First-principles data

V₂O₅ (space group No. 139), on the lattice of Ta2O5; DFT-PBEsol; density of states within about 0.2 eV of the Fermi level 0.375 states/eV per atom; largest spin moment on one atom 0.203 μB
Pb2SnTiS6 (space group Fm-3m); DFT (r2SCAN) (remark: doubtful: it includes the strain energy of another functional's geometry); formation energy -0.55 eV/atom
V5Ga2As (space group Pbam); DFT-PBE; lattice constant a 5.194 Å; lattice constant b 9.900 Å; lattice constant c 4.359 Å
CuAgZr₄ (space group No. 12), +2.25% biaxial strain in the (010) plane; DFT-PBEsol; density of states within about 0.2 eV of the Fermi level 0.700 states/eV per atom; energy relative to the unstrained cell 10.64 meV/atom; mean in-plane stress, positive in tension 3.878 GPa
SrCaHf2O6 (space group P4/mmm); rSCAN; electron effective mass 0.50 m_e
rock-salt ZrN (space group No. 225); DFT (r2SCAN); density of states within about 0.2 eV of the Fermi level 0.323 states/eV per atom; mean Fermi velocity 10.50 10⁵ m/s
NbHf₄N₅ (space group No. 139); PET-OMat-S (machine-learned potential); volume 11.5 Å³/atom
Al₄TeSe₂S (space group No. 143); PBE+D3(BJ); hole mass (harmonic mean over directions) 0.460 m_e
orthorhombic ScLaO₃ (space group No. 62); MACE-MPA-0 (machine-learned potential); energy relative to the P2/m structure -178.3 meV/atom
ZrGe3O8 (space group C222), +1% biaxial strain in the (001) plane; DFT-PBE; longest distance from Ge to its first shell of neighbours 2.022 Å; strain normal to the (001) plane -1.019 %
Mg4SSeTe2 (space group Cm); r²SCAN+D4 (remark: doubtful: it includes the strain energy of another functional's geometry); energy relative to the Pm order with 46% unlike pairs -7.927 meV/atom
In₄Te (space group No. 114); PET-OMat-S (machine-learned potential); formation energy -0.05 eV/atom
Ag2S (space group Fm-3m); B3PW91 (remark: doubtful: the run may have ended in a false, metastable or unconverged electronic or spin state); calculated band gap 0.55 eV [expt.: Ag2S (P21/c): band gap = 1.1 eV (approximate value)]
Co₂Mg₉Ca (space group No. 191); CHGNet 0.3.0 (machine-learned potential); volume 21.9 Å³/atom
NaCsF₂ (space group No. 166), +1.5% biaxial strain in the (0001) plane, other dimensions held; DFT-PBE; calculated band gap 5.34 eV
InSbSTe2, sheet; LAK (remark: doubtful); electron affinity 5.20 eV